{"compound": "LaYCu2Hf4N8", "space_group": "Amm2", "method": "hybrid DFT (HSE06)", "mean distance from Y to its 2 nearest neighbours [Å]": 2.298}